monoclinic hafnia in P21/c, monoclinic, complex of S at the O position and W at the Hf position, charge 0, spin 1, on the O site with 3 Hf at a mean 2.08 Å, about C1 symmetry, nucleus: Hf with 6 O at 2.03 to 2.25 Å and 1 S at 2.53 Å, 3.49 Å from the atom with the most spin
functional: PBEsol on HSE06 geometries
remark: hardly checked against measurements for such a metal; the isotropic part lacks core polarization
A_iso(¹⁷⁷Hf): 18.0 MHz
¹⁷⁷Hf anisotropic hyperfine parameter b (A∥ = a + 2b): 0.72 MHz